clean (111) surface of rhodium, surface Rh atom (bonded to 9 Rh, and to O of the adsorbate; 0.1 Å above the adsorbate-free surface's top heavy atom) beside intact adsorbed HCOOH, θ = 1.01 nm⁻²
functional: r2SCAN on r2SCAN+rVV10 geometries
remark: at best metastable, as a reacted form is lower
Bader charge on Rh in the ground state: 0.13 e
Q_Bader of Rh (final state, incl. core-hole charge): 0.01 e